Computed values

When the decomposition of adsorbed TaH$_{2}$ to adsorbed TaH and adsorbed H on the nitrogen-terminated (10-11) face of ε-TaN is calculated with harmonic transition-state theory on RPBE//rev-vdW-DF2 (remark: no saddle, as the path falls straight to the products), the log10(k$_{1}$/s⁻¹), forward step, T = 200 °C is 7.4, the log10(k$_{1}$/s⁻¹), forward step, T = 300 °C is 8.3, the log10(k$_{1}$/s⁻¹), forward step, T = 400 °C is 9.0 and the log10 of the reverse reaction rate per site in s⁻¹ at unit coverages and 300 °C is 8.9.
When SiF$_{2}$N(CH$_{3}$)$_{2}$* → N(CH$_{3}$)$_{2}$* + SiF$_{2}$* on the Si-terminated (10-11) surface of hexagonal MoSi$_{2}$ is calculated with harmonic transition-state theory on rev-vdW-DF2 (remark: this method missed its lab check on barriers), the log10(k$_{1}$/s⁻¹), forward step, T = 200 °C is 6.0, the log10(k$_{1}$/s⁻¹), forward step, T = 300 °C is 7.3, the log10(k$_{1}$/s⁻¹), forward step, T = 400 °C is 8.2 and the log10 of the reverse reaction rate per site in s⁻¹ at unit coverages and 300 °C is 6.9.
When the decomposition of adsorbed SiHN(C(CH$_{3}$)(NCH(CH$_{3}$)$_{2}$))(CH(CH$_{3}$)$_{2}$) to adsorbed SiN(C(CH$_{3}$)(NCH(CH$_{3}$)$_{2}$))(CH(CH$_{3}$)$_{2}$) and adsorbed H on Cu(111) is calculated with harmonic transition-state theory on optB88-vdW//rev-vdW-DF2 (remark: the same calculation in rev-vdW-DF2 missed its lab check on barriers), the log10(k$_{1}$/s⁻¹), forward step, T = 200 °C is 10.1, the log10(k$_{1}$/s⁻¹), forward step, T = 300 °C is 10.7, the log10(k$_{1}$/s⁻¹), forward step, T = 400 °C is 11.1 and the log10 of the reverse reaction rate per site in s⁻¹ at unit coverages and 300 °C is 9.3.
When CHCOH* → COH* + CH* on Rh(111) is calculated with harmonic transition-state theory on r²SCAN+rVV10//rev-vdW-DF2 (remark: the same calculation in rev-vdW-DF2 missed its lab check on barriers; no saddle, as the path falls straight to the products; the slab's lower magnetic state isn't used), the log10(k$_{1}$/s⁻¹), forward step, T = 200 °C is 8.8, the log10(k$_{1}$/s⁻¹), forward step, T = 300 °C is 9.4, the log10(k$_{1}$/s⁻¹), forward step, T = 400 °C is 9.9, the log10 of the reverse reaction rate per site in s⁻¹ at unit coverages and 300 °C is 2.5 and the log10 of the reactive sticking probability at 300 °C is 0.0.
When the reaction SiO* → O* + Si* on Al/Sc-terminated Al3Sc(111) is calculated with harmonic transition-state theory on rev-vdW-DF2 (remark: this method missed its lab check on barriers), the log10(k$_{1}$/s⁻¹), forward step, T = 200 °C is 11.2, the log10(k$_{1}$/s⁻¹), forward step, T = 300 °C is 11.4, the log10(k$_{1}$/s⁻¹), forward step, T = 400 °C is 11.6, the log10 of the reverse reaction rate per site in s⁻¹ at unit coverages and 300 °C is 0.9 and the log10 of the reactive sticking probability at 300 °C is 0.0.
We ran harmonic transition-state theory on rev-vdW-DF2 on the H-transfer step from adsorbed CHCHC to the Ru(0001) surface, CHCHC* → CCHC* + H* (remark: this method missed its lab check on barriers) and found that its log10(k$_{1}$/s⁻¹), forward step, T = 200 °C is 7.6, its log10(k$_{1}$/s⁻¹), forward step, T = 300 °C is 8.6, its log10(k$_{1}$/s⁻¹), forward step, T = 400 °C is 9.3 and its log10 of the reverse reaction rate per site in s⁻¹ at unit coverages and 300 °C is 8.4.
When the reaction CH3CH(CH3)NC(CH3)(O)NCH(CH3)CH3* → iPr-amd* + O* on Co(0001) (iPr-amd: N,N'-diisopropylacetamidinate) is calculated with harmonic transition-state theory on r²SCAN+rVV10//rev-vdW-DF2 (remark: the same calculation in rev-vdW-DF2 missed its lab check on barriers), the log10(k$_{1}$/s⁻¹), forward step, T = 200 °C is 7.8, the log10(k$_{1}$/s⁻¹), forward step, T = 300 °C is 8.8, the log10(k$_{1}$/s⁻¹), forward step, T = 400 °C is 9.5 and the log10 of the reverse reaction rate per site in s⁻¹ at unit coverages and 300 °C is -0.2.
When (CH$_{3}$)$_{3}$CNH* → (CH$_{3}$)$_{3}$CN* + H* on the Al-terminated Al$_{3}$Ta(110) surface is calculated with harmonic transition-state theory on rev-vdW-DF2 (remark: this method missed its lab check on barriers), the log10(k$_{1}$/s⁻¹), forward step, T = 200 °C is 2.2, the log10(k$_{1}$/s⁻¹), forward step, T = 300 °C is 4.2, the log10(k$_{1}$/s⁻¹), forward step, T = 400 °C is 5.6 and the log10 of the reverse reaction rate per site in s⁻¹ at unit coverages and 300 °C is 5.8.